First-principles data

## Pd2AuAgSn4 in P-3m1, No. 164, (11-20)-oriented surface, 10.4 Å film
GGA-PBEsol results
work function: 4.5 eV

## Nb5Mo4Ru in P4/mmm, No. 123, (110)-oriented surface, 9.0 Å film
r²SCAN results
work function: 4.5 eV

## La2IrPd in Fm-3m, (110) surface, 5.0 Å film
HSE results
work function: 2.6 eV

## L12 FePd3, (311)-oriented surface, 6.9 Å film
TM results
work function: 4.8 eV

## TiNbMnRu in P4mm, No. 99, (110)-oriented surface, 6.4 Å film
r²SCAN results
remark: doubtful
work function: 4.4 eV

## Mg3Hf2 in R-3m, No. 166, (11-20)-oriented surface, 6.3 Å film
HSE results
work function: 3.3 eV

## SrScSn, (100) film, about 7 Å thick (on the ordered crystal's own axes), with Mn for the outermost Sc
GGA-PBEsol results
work function: 3.1 eV

## Ti2As in I4/mmm, No. 139, (001)-oriented surface, 14.1 Å film
optB88-vdW results
work function: 3.1 eV

## CaLaS2, (110) film, about 12 Å thick ({100} on the underlying cubic axes), with Mg for the outermost Ca
WC results
work function: 2.4 eV

## Y3Co2Sn3 in C2/m, (010) surface, 4.3 Å film
HSE12s results
work function: 4.1 eV

## Cd4SSe3 in C2/m, (010) surface, 5.9 Å film
HSE12s results
remark: doubtful: this k-mesh is coarse for a metal
work function: 5.1 eV

## Ru4CoAl5 in P4/mmm, No. 123, (110)-oriented surface, 6.3 Å film
r²SCAN results
work function: 4.8 eV